DFT results

Calculations on gallium monoselenide [C2/m, #12] with r2SCAN+rVV10 yield a m_e* of 0.24 m₀. When GaSe (phase not stated) is measured, the electron mass is 0.5 m_e (in the basal plane, indirect-gap conduction band minimum).